Computed values

Within DFT-HSE06, the point defect B_Al in alpha-Al2O3 is found to have a shortest B–O bond length, q = 0 of 1.41 Å, a B off-site displacement, q = 0 of 0.81 Å, a shortest B–O bond length, q = -2 of 1.59 Å and a B off-site displacement, q = -2 of 1.37 Å.
the reaction MoO(NH2)Cl2* → MoOCl2* + NH2* on Mo/N-terminated β-Mo2N(001) was studied in optB88-vdW//rev-vdW-DF2 (remark: this method puts whole depositions too far uphill), where its surface reaction energy ΔE, each adsorbate in its own cell equals 0.80 eV.
Within scalar-relativistic MP2, an isolated pair of neutral He and Tl atoms (lowest electronic state found, relative to the separate atoms) (remark: not checked against measurements) is found to have an E_int at R = 0.35 Å of 749.8 eV, an E_int at R = 0.4 Å of 531.4 eV, an E_int at R = 0.45 Å of 384.4 eV and an E_int at R = 0.5 Å of 283.7 eV.
Within DFT-r2SCAN, an O atom (bonded to 1 Ga and 2 Zn at 1.83 to 1.95 Å) in reduced-density amorphous InGaZnO4 (ρ = 5.24 g cm⁻³) (no defects, quench #4) (remark: such values missed their lab check; a learned potential made the glass) is found to have a nuclear quadrupole coupling constant C_Q of ¹⁷O of 5.08 MHz and an asymmetry parameter η of the electric field gradient tensor of 0.14.